Simulation summary

| Compound | Symmetry | Case | Method | Remark | Result |
|---|---|---|---|---|---|
| Ir3Li intermetallic | P4/mmm, #123 | keeping the Ir3Zn lattice | r2SCAN | - | e-ph resistivity at 300 K (I ∥ ab) 10.60 micro-ohm cm; c-axis resistivity due to electron-phonon scattering at 300 K 15.58 micro-ohm cm; electron-phonon coupling parameter 0.388; mean free path l_e of conduction electrons at 300 K 6.695 nm |
| GeSSe | P2_1/c, #14 | - | r2SCAN+D3(BJ) | - | average bond length from Ge to its 4 closest atoms 2.297 angstrom |
| rhodium aluminum sulfide RhAl3S6 | R-3, #148 | - | PBEsol | - | electron effective mass m* 0.64 m0 |
| calcium indium tin oxide CaIn2SnO6 | R3, #146 | at p = 3 GPa | r2SCAN | without LO-TO splitting | maximum zone-center phonon frequency (no LO-TO splitting) 633 cm^-1 |
| NaPS2 | C2/c | on the lattice of NaAsS2 | DSH | - | theoretical E_g 2.05 eV |
| Mg4S3Te | R3m, #160 | - | r2SCAN | - | hole conductivity effective mass (directional harmonic mean) 0.482 m0 |
| Ra2LaAsO6 | Fm-3m | - | r2SCAN | - | elastic Debye temperature θ_D 384.6 K |
| cadmium mercury sulfide CdHgS2 | Cm, #8 | - | mBJ | - | theoretical min. direct gap 1.511 eV |
| BeZn4SeTe4 | Imm2, #44 | (001) plane strained biaxially by -0.75% | HSE06 | - | theoretical E_g 2.30 eV |
| sodium silver sulfide NaAgS | Cmme, #67 | - | PBEsol | - | unit cell dimension a 6.542 angstrom; b-axis length 7.480 angstrom; lattice constant c 5.784 angstrom; mass per unit volume 3.824 g/cm^3; mean nearest-neighbour distance 2.480 angstrom |
| strontium ruthenium silver nitride Sr2RuAgN | P4/mmm, #123 | - | PET-OMAD-S (machine-learned potential) | - | lowest ω_opt(Γ) (< 0 if imaginary) 41.73 cm^-1 |
| InAl5As3Sb3 | P3m1, #156 | - | r2SCAN+D3(BJ) | doubtful: it includes the strain energy of another functional's geometry | E_f -0.35 eV per atom |